compound, space group, case, theory, remark, result
tetragonal SrRh2P2, I4/mmm, keeping the BaRh2P2 lattice, WC, -, density of states within about 0.2 eV of the Fermi level 0.575 states/eV per atom
orthorhombic La6Cd3In, Pmm2, keeping the La6Tl3In lattice, GGA-PBEsol, doubtful, density of states within about 0.2 eV of the Fermi level 1.294 states/eV per atom
rhombohedral Ta2Mo3Ni, R-3m, keeping the Ta2V3Ni lattice, GGA-PBEsol, -, "density of states within about 0.2 eV of the Fermi level 1.017 states/eV per atom; Drude plasma energy (mean over directions) 4.398 eV; Drude plasma energy (in the basal plane) 4.572 eV; Drude plasma energy (along c) 4.028 eV; resistivity times mean free path, ρλ (mean over directions) 8.589 10⁻¹⁶ Ω m²; resistivity times mean free path, ρλ (in the basal plane) 8.200 10⁻¹⁶ Ω m²"
tetragonal CaScSb, P4/nmm, -, WC, -, density of states within about 0.2 eV of the Fermi level 1.125 states/eV per atom
alpha-Ti, P63/mmc, +4.5% shear strain between [11-20] and [1-100], optB88-vdW, -, density of states within about 0.2 eV of the Fermi level 1.226 states/eV per atom; mean Fermi velocity 2.582 10⁵ m/s; energy relative to the unstrained cell 5.558 meV/atom; shear stress 2.021 GPa
CrB-type yttrium monosilicide, -, "-4.5% strain along the [010] axis, no transverse cell relaxation", optPBE-vdW, -, "density of states within about 0.2 eV of the Fermi level 0.523 states/eV per atom; mean Fermi velocity 4.357 10⁵ m/s; energy relative to the unstrained cell 31.31 meV/atom; uniaxial stress, positive in tension -10.68 GPa"
NbTiMo2, F-43m, on the lattice of NbWMo2, LDA (VWN), -, density of states within about 0.2 eV of the Fermi level 1.086 states/eV per atom; mean Fermi velocity 5.178 10⁵ m/s
hexagonal NbAgRu, P6_3/mmc, keeping the NbCuAg lattice, rVV10, -, density of states within about 0.2 eV of the Fermi level 1.191 states/eV per atom
cubic MgLaCu2, Fm-3m, (111) in-plane biaxial strain of +3.6%, r²SCAN, -, "density of states within about 0.2 eV of the Fermi level 0.703 states/eV per atom; mean Fermi velocity 4.280 10⁵ m/s; mean in-plane stress, positive in tension 2.630 GPa"
rhombohedral copper indium telluride (CuInTe2), R3m, -, r²SCAN, -, density of states within about 0.2 eV of the Fermi level 0.091 states/eV per atom
TiFe2Co2Au, Imm2, "+2% biaxial strain in the (001) plane, other dimensions held", GGA-PBEsol, doubtful, "density of states within about 0.2 eV of the Fermi level 0.779 states/eV per atom; spin polarisation near the Fermi level -37.89 %; largest spin moment on one atom 2.261 μB; energy relative to the unstrained cell 12.62 meV/atom; mean in-plane stress, positive in tension 7.758 GPa"
cubic CdRhNiSn, F-43m, -, rMS-RPBEl, -, density of states within about 0.2 eV of the Fermi level 0.671 states/eV per atom; mean Fermi velocity 5.067 10⁵ m/s
cubic Cu3AsSe4, P-43m, 0.5 GPa, GGA-PBEsol, -, density of states within about 0.2 eV of the Fermi level 0.403 states/eV per atom
Ga3BNSb3, Cm, -, v2-sregTM, -, density of states within about 0.2 eV of the Fermi level 0.232 states/eV per atom
rhombohedral Ir4Cu3, R3, 5 GPa, HSE, -, density of states within about 0.2 eV of the Fermi level 0.659 states/eV per atom
cubic Nb3As, Pm-3n, -, LDA, -, density of states within about 0.2 eV of the Fermi level 0.552 states/eV per atom
orthorhombic NbZrTa2N4, Pmm2, keeping the HfZrTa2N4 lattice, r²SCAN, -, density of states within about 0.2 eV of the Fermi level 0.324 states/eV per atom
tetragonal HfTi2Ag3, P4/mmm, -, HSE, -, density of states within about 0.2 eV of the Fermi level 0.974 states/eV per atom
Zr2V3Mn, R-3m, -, HISS, -, density of states within about 0.2 eV of the Fermi level 0.640 states/eV per atom
C15 Laves phase BaPt2, -, -, WC, -, density of states within about 0.2 eV of the Fermi level 0.592 states/eV per atom
tetragonal Ca4AuCu, I422, (001) in-plane biaxial strain of -1%, GGA-PBEsol, -, "density of states within about 0.2 eV of the Fermi level 0.726 states/eV per atom; energy relative to the unstrained cell 1.296 meV/atom; mean in-plane stress, positive in tension -0.762 GPa"
cubic HgNi, Pm-3m, (001) in-plane biaxial strain of -0.75%, HSE, -, "density of states within about 0.2 eV of the Fermi level 0.402 states/eV per atom; mean Fermi velocity 8.612 10⁵ m/s; energy relative to the unstrained cell -0.195 meV/atom; mean in-plane stress, positive in tension 0.252 GPa"
B2 VRu, Pm-3m, -, HSEsol, -, density of states within about 0.2 eV of the Fermi level 1.129 states/eV per atom; mean Fermi velocity 4.174 10⁵ m/s
orthorhombic HfZrN, Cmmm, -, r²SCAN+SOC, -, density of states within about 0.2 eV of the Fermi level 0.410 states/eV per atom
rhombohedral In3B2NP4, R3m, -, r²SCAN, -, density of states within about 0.2 eV of the Fermi level 0.058 states/eV per atom
W3IrPt2, P4/mmm, -, GGA-PBEsol, "doubtful: the average over energy may be far from the value at the Fermi level itself, and can even change the other way", density of states within about 0.2 eV of the Fermi level 0.689 states/eV per atom
tetragonal NbPt4, I4/m, -, HSEsol, -, density of states within about 0.2 eV of the Fermi level 0.697 states/eV per atom
monoclinic Nb3Si5As, C2, -, rev-vdW-DF2, -, density of states within about 0.2 eV of the Fermi level 0.318 states/eV per atom
rhombohedral Ti2NP, R3m, -, LDA, -, density of states within about 0.2 eV of the Fermi level 0.129 states/eV per atom
tetragonal Au5InSb, P4/mmm, -, r²SCAN, -, density of states within about 0.2 eV of the Fermi level 0.313 states/eV per atom
HfTi3Al2, P-3m1, -, r²SCAN-L, -, density of states within about 0.2 eV of the Fermi level 1.013 states/eV per atom
rhombohedral HgSnS2, R-3m, -, GGA-PBEsol, -, density of states within about 0.2 eV of the Fermi level 0.185 states/eV per atom